First-principles data

Crystal & Space group & Case & Functional & Total magnetic moment per atom [μB/atom] \\
\hline
VReSe$_4$ & P$\bar{3}$m1, no. 164 & external pressure of 0.5 GPa & vdW-DF-cx & 0.13 \\